Cl on O's site in amorphous InGaZnO4 (cooled at 270 K/ps) (Fermi level at the conduction band minimum, against ½Cl2 and ½O2) was studied in DD-PBE0 (remark: a learned potential made the glass; not checked against measurements; some of its traps are shallow in r2SCAN, and may ionise in a larger cell), where its site-to-site standard deviation of the formation energy in charge state -1 equals 0.89 eV.